At the GGA-PBE level, a neutral Al-on-Cu antisite (next to 7 Al, 3 Cu and 1 Pt) in PtNi2Cu2Al5 in P3m1 (30-atom cell, from the pure elements) (remark: doubtful: it includes the strain energy of another functional's geometry) shows a formation energy E_f of 0.0 eV. At the SevenNet-0 (machine-learned potential) level, Hf₂O₈SnZr in Pmmm shows a formation energy of -3.0 eV atom⁻¹. At the rSCAN level, an ultrathin sheet of HfSeTe in P3m1 (2 monolayers) shows a calculated band gap E_g of 0.0 eV. According to GLLB-SC, Ge4S2SeTe in Pm has a directional harmonic mean hole mass ⟨1/m_h*⟩⁻¹ of 0.244 m_e. At the HSE06@PBE level, ordered Mg₀.₅Zn₀.₅F₂(010) surface in Cmmm (t_film = 13.5 Å) shows a calculated minimum direct band gap of 6.378 eV. According to optB86b-vdW, a (100) thin film of InNiPdSb (film thickness ~7 Å, plane indexed on the ordered lattice) has a calculated band gap E_g of 0.0 eV. At the PBE+D3(BJ) level, an ultrathin sheet of S₅SeW₃ in Cm (1 ML) (remark: doubtful) shows an ionization energy of 5.4 eV. According to GGA-PBEsol, an ultrathin sheet of SSeW (remark: doubtful) has an ionization energy of 5.8 eV. At the GGA-PBE level, Ba₃O₁₂SrZr₄ in Im3̄m (remark: doubtful) shows a directional harmonic mean hole mass ⟨1/m_h*⟩⁻¹ of 1.285 m_e. According to r²SCAN, a neutral La monovacancy (VLa) in CsLaS₂ in R3̄m (+2% biaxial strain in the (0001) plane of the ordered structure, 28-atom supercell) has a total spin moment m_s of the cell of 3 μB and a highest spin magnetic moment among all atomic sites of 0.328 μB. According to DFT-LDA, a neutral Sb monovacancy (VSb) (site 2 of 2) in AlAs₂Ga₃Sb₂ in P3m1 (supercell of 32 atoms) has an average outward breathing displacement of the defect's nearest neighbours of -0.288 Å and a max. displacement of host atoms of 0.544 Å. At the GGA-PBE level, B at the C position (BC) in AlCZr₂ MAX phase in P6₃/mmc (25% B-doped) (remark: doubtful: the average over energy may be far from the value at the Fermi level itself, and can even change the other way) shows a N(E) within ~0.4 eV of E_F of 0.513 states/eV per atom. According to GGA-PBE, a neutral As monovacancy (VAs) (4-fold site) in As₃Ca₂CsRb₄ in I4/mmm (supercell of 30 atoms) (remark: doubtful) has a total spin moment m_s of the cell of 0.151 μB and a highest spin magnetic moment among all atomic sites of 0.003 μB. At the r2SCAN+D3(BJ)-ATM level, Bi₂O₅S in Aem2 (remark: doubtful: it includes the strain energy of another functional's geometry) shows a formation energy of -1.4 eV atom⁻¹. According to revPBE+D3(BJ), As₂In₆P₃Sb(101̄0) surface in P31m (t_film = 6.5 Å) has a conduction band minimum below the vacuum level of 4.0 eV. At the HSE06@PBE level, the (001) surface of SnSe2 in Fd-3m (5.5 Å film) shows a calculated band gap E_g of 1.4 eV. In experiments on SnSe2 (P-3m1), the band gap is 1.0 eV (n-type). At the GGA-PBE level, the (10-10) surface of Ti in P6/mmm (16.7 Å film) shows an E_surf of 2.1 J/m^2. Experimentally, Ti (phase not stated) has a mean surface energy of 1.7 J/m² (high temperature, printed temperature unit doubtful). According to r2SCAN+D3(BJ), a sheet of WHfSe4 in Cm (1 layer) has a N(E) within ~0.2 eV of E_F of 0.480 states/eV per atom. According to GGA-PBEsol, Mn2Al5 in P4/mbm (remark: doubtful: it includes the strain energy of another functional's geometry) has a formation energy of -0.2 eV atom⁻¹. At the GGA-PBE level, the (001) surface of C54 TiSi2 in Fddd (10.7 Å film) shows a N(E) within ~0.2 eV of E_F of 0.585 states/eV per atom. At the GGA-PBEsol level, inverse Heusler Mn₂RuSi(110) surface (t_film = 6.1 Å) (remark: doubtful) shows an E_surf of 2.8 J/m^2. At the WC level, a neutral Ca monovacancy (VCa) in CaH₄Mg in P2₁/m (24-atom simulation cell, with respect to the elemental phases) (remark: doubtful: it includes the strain energy of another functional's geometry) shows a formation energy E_f of 3.6 eV. At the r²SCAN level, the (0001) surface of PaPt3 in P63/mmc (10.1 Å film) shows a vacuum work function of 4.3 eV. According to DFT-LDA, ordered NbAs₀.₅P₀.₅ in Imm2 has a N(E) within ~0.2 eV of E_F of 0.171 states/eV per atom, an arithmetic mean of the Voigt and Reuss shear moduli of 112.0 GPa and an E_Hill of 282.8 GPa. At the GGA-PBEsol level, ordered Ge₀.₅Si₀.₅O₂(010) surface in Cmmm (t_film = 6.1 Å) shows a calculated minimum direct band gap of 2.500 eV. According to Stillinger-Weber (force field), CdZn2S2Se in P3m1 has a cell volume per atom of 22 Å³ per atom. At the GGA-PBE level, a neutral Bi monovacancy (VBi) in β-Bi₂O₁₁Ti₄ (supercell of 34 atoms) shows an average outward breathing displacement of the defect's nearest neighbours of 0.298 Å and a max. displacement of host atoms of 0.632 Å. At the PBE+D3(BJ) level, an ultrathin sheet of MoReS₂Se₂ in P2₁/m (2 monolayers) shows a mean nearest-neighbour distance of 2.429 Å, a separation of the outermost nuclei along the surface normal of 9.870 Å and an average layer-to-layer distance of 6.229 Å. According to PET-OMat-S (machine-learned potential), a neutral P monovacancy (VP) in AsIn₄PSb₂ in R3m (32-atom simulation cell, with respect to the elemental phases) has a formation energy E_f of 1.7 eV. According to r²SCAN, Bi₅Si₃ in Pm3̄m has a cell volume per atom of 28 Å³ per atom. According to GGA-PBEsol, ClNa(110) surface (t_film = 11.9 Å) has a calculated band gap E_g of 4.4 eV. In experiments on bulk ClNa (Fm-3m), the band gap is 9.1 eV. At the SevenNet-l3i5 (machine-learned potential) level, In3Ga2P2As3 in R3m shows an elastic constant C44 of 25.15 GPa, a Poisson's ratio from the Hill-averaged bulk and shear moduli of 0.282 and a H_V (empirical estimate) of 4.359 GPa.